formula  symmetry  system  theory  remark  result
NbP  I41md  free-standing 0.67 nm thick (100) film, 4 atomic layers, with 2.6 N atoms/nm² adsorbed in an ordered layer on the top face  PBEsol on rescaled r2SCAN geometries  functionals differ widely on its moments  density of states at the Fermi level (per atom of the conductor) 0.782 states/(eV atom)
TiSi$_{2}$ (titanium silicide)  Fddd, #70  unsupported nanowire of diameter 1.57 nm with its axis along [100], made, axes chosen so that a < b < c, 66-atom Ti$_{22}$Si$_{44}$ repeat unit  PBEsol on rescaled r2SCAN geometries  partly reconstructed from the ideal cut  density of states at the Fermi level 0.463 states/(eV atom)
NiSi (nickel silicide)  Pnma, #62  unsupported nanowire of diameter 2.04 nm with its axis along [010], made, 92 atoms per unit cell, composition Ni$_{46}$Si$_{46}$  r2SCAN  -  density of states at the Fermi level 0.402 states/(eV atom)
amorphous Ru60Ta15N25  -  melt-quenched  PBEsol  its elements have begun to separate, so it may depend on the cell's size; a learned potential made the glass  density of states at the Fermi level 0.72 states/(eV atom)
Ru$_{54}$Al$_{36}$O$_{10}$ as a non-crystalline solid  -  melt-and-quench method  r2SCAN on PBEsol geometries  its elements have begun to separate, so it may depend on the cell's size; a learned potential made the glass  density of states at the Fermi level 0.63 states/(eV atom)
OsSi (osmium silicide)  Pm$\bar{3}$m, #221  suspended (110)-oriented film, 2.91 nm in thickness,, number of atomic layers N = 14  RPBE on rescaled r2SCAN geometries  -  density of states at the Fermi level 0.282 states/(eV atom)
CoSi  P213  free-standing 0.76 nm thick (111) film, 12 atomic layers, unlike faces with the top one Co-terminated and cut 0.71 Å above the next Si layer, with 3 F atoms/nm² adsorbed in an ordered layer on the top face  r2SCAN  magnetic here, unlike the bulk, perhaps spuriously; functionals differ widely on its moments  density of states at the Fermi level (per atom of the conductor) 0.265 states/(eV atom)
Au  Fm$\bar{3}$m, #225  suspended (111)-oriented film, 0.71 nm in thickness,, 3 layers of atoms, upper face decorated with ordered nitrogen adatoms at an areal density of 6.8 nm⁻²  PBEsol + non-self-consistent spin-orbit coupling on rescaled r2SCAN geometries  -  density of states at the Fermi level (per atom of the conductor) 0.405 states/(eV atom)
HfSi2  Cmcm  free-standing 1.48 nm diameter [100] nanowire, 39 atoms per repeat, as Hf13Si26  RPBE on rescaled r2SCAN geometries  partly reconstructed from the ideal cut  density of states at the Fermi level 0.382 states/(eV atom)
Rh  Fm$\bar{3}$m, #225  randomly distributed substitutional Br on Rh sites, N$_{defects}$/N$_{sites}$ = 2.9/100  r2SCAN on PBEsol geometries  -  density of states at the Fermi level 1.2 states/(eV atom)
Pt-Al compound Pt$_{2}$Al$_{3}$  P$\bar{3}$m1, #164  suspended (01$\bar{1}$2)-oriented film, 0.21 nm in thickness,, number of atomic layers N = 3  PBEsol + non-self-consistent spin-orbit coupling on rescaled r2SCAN geometries  -  density of states at the Fermi level 0.252 states/(eV atom)
Al3Sc  Pm-3m  randomly placed Ag atoms on Al sites, 2.9 per 100 lattice sites, or 4% of the Al sites  PBEsol  -  density of states at the Fermi level 0.32 states/(eV atom)
HfN (hafnium nitride)  Fm$\bar{3}$m, #225  suspended (111)-oriented film, 2.99 nm in thickness,, atomic layers: 23, termination: Hf on both faces  PBEsol on rescaled r2SCAN geometries  a slightly lower magnetic state may exist  density of states at the Fermi level 0.431 states/(eV atom)
Ru-Al compound RuAl  Pm$\bar{3}$m, #221  anti-site disordering, Bragg–Williams order parameter 0.75, with 1 for perfect order and 0 for complete disorder, initialized ferromagnetically  r2SCAN on PBEsol geometries  this functional tends to overestimate metals' moments  density of states at the Fermi level 0.42 states/(eV atom); energy above the perfect crystal 0.126 eV/atom
Pt-Al compound PtAl$_{2}$  Fm$\bar{3}$m, #225  suspended (110)-oriented film, 0.42 nm in thickness,, number of atomic layers N = 2  RPBE on rescaled r2SCAN geometries  -  density of states at the Fermi level 0.971 states/(eV atom)
Nb  Im$\bar{3}$m, #229  suspended (110)-oriented film, 1.17 nm in thickness,, 5 layers of atoms, upper face decorated with ordered oxygen adatoms at an areal density of 6.4 nm⁻²  r2SCAN  -  density of states at the Fermi level (per atom of the conductor) 1.26 states/(eV atom)
amorphous Ru54Si36O10  -  melt-quenched  PBEsol  its elements have begun to separate, so it may depend on the cell's size; a learned potential made the glass  density of states at the Fermi level 0.60 states/(eV atom)
Ru  P6$_{3}$/mmc, #194  randomly distributed substitutional Pt on Ru sites, N$_{defects}$/N$_{sites}$ = 3.1/100  LDA on PBEsol geometries  -  density of states at the Fermi level 0.90 states/(eV atom)
Rh$_{50}$Ti$_{50}$ as a non-crystalline solid  -  melt-and-quench method  LDA on PBEsol geometries  a learned potential made the glass  density of states at the Fermi level 0.87 states/(eV atom)
Pt$_{2}$Si (platinum silicide)  I4/mmm, #139  unsupported nanowire of diameter 0.77 nm with its axis along [100], made, 12 atoms per unit cell, composition Pt$_{8}$Si$_{4}$  PBEsol + non-self-consistent spin-orbit coupling on rescaled r2SCAN geometries  -  density of states at the Fermi level 0.926 states/(eV atom)
Ta  Im$\bar{3}$m, #229  randomly distributed substitutional Sn on Ta sites, N$_{defects}$/N$_{sites}$ = 3.0/100  PBEsol  -  density of states at the Fermi level 1.2 states/(eV atom)
Cu  Fm$\bar{3}$m, #225  randomly distributed substitutional Zr on Cu sites, N$_{defects}$/N$_{sites}$ = 12.0/100  LDA on PBEsol geometries  -  density of states at the Fermi level 0.45 states/(eV atom)
Ru$_{65}$Mo$_{35}$ as a non-crystalline solid  -  melt-and-quench method  PBEsol  a learned potential made the glass  density of states at the Fermi level 0.92 states/(eV atom)
WC (tungsten carbide)  P$\bar{6}$m2, #187  unsupported nanowire of diameter 1.59 nm with its axis along [0001], made, 54 atoms per unit cell, composition W$_{27}$C$_{27}$  PBEsol on rescaled r2SCAN geometries  functionals differ widely on its moments  density of states at the Fermi level 0.688 states/(eV atom)
Cu-Al compound CuAl$_{2}$  I4/mcm, #140  suspended (101)-oriented film, 1.12 nm in thickness,, slab of 18 atomic layers cleaved to leave Al 0.34 Å above the underlying Cu plane on each face, upper face carrying an ordered array of 4.3 Cl adatoms per nm²  RPBE on rescaled r2SCAN geometries  -  density of states at the Fermi level (per atom of the conductor) 0.325 states/(eV atom)
NbAs (niobium arsenide)  I4$_{1}$md, #109  suspended (112)-oriented film, 1.13 nm in thickness,, 10 atomic planes, different top and bottom terminations (top: Nb), ordered array of 3.2 F adatoms per nm² on the upper surface  RPBE on rescaled r2SCAN geometries  functionals differ widely on its moments  density of states at the Fermi level (per atom of the conductor) 0.622 states/(eV atom)
Sc-Al compound ScAl  Pm$\bar{3}$m, #221  suspended (110)-oriented film, 1.43 nm in thickness,, number of atomic layers N = 6  PBEsol on rescaled r2SCAN geometries  -  density of states at the Fermi level 0.432 states/(eV atom)
W  Im$\bar{3}$m, #229  randomly distributed substitutional Ni on W sites, N$_{defects}$/N$_{sites}$ = 12.0/100  PBEsol  -  density of states at the Fermi level 0.69 states/(eV atom)
ZrSi$_{2}$ (zirconium silicide)  Cmcm, #63  randomly distributed substitutional F on Si sites, 9% of Si sites, equivalent to 5.9 per 100 total lattice sites  LDA on PBEsol geometries  many defects may have changed form on relaxing  density of states at the Fermi level 0.29 states/(eV atom)
Os-Al compound Os$_{2}$Al$_{3}$  I4/mmm, #139  suspended (110)-oriented film, 0.88 nm in thickness,, number of atomic layers N = 4  PBEsol + non-self-consistent spin-orbit coupling on rescaled r2SCAN geometries  -  density of states at the Fermi level 0.879 states/(eV atom)
Al  Fm$\bar{3}$m, #225  randomly distributed substitutional S on Al sites, N$_{defects}$/N$_{sites}$ = 2.9/100  LDA on PBEsol geometries  many defects may have changed form on relaxing  density of states at the Fermi level 0.39 states/(eV atom)
TaSi$_{2}$ (tantalum silicide)  P6$_{2}$22, #180  unsupported nanowire of diameter 0.87 nm with its axis along [0001], made, 27 atoms per unit cell, composition Ta$_{9}$Si$_{18}$  RPBE on rescaled r2SCAN geometries  partly reconstructed from the ideal cut  density of states at the Fermi level 0.484 states/(eV atom)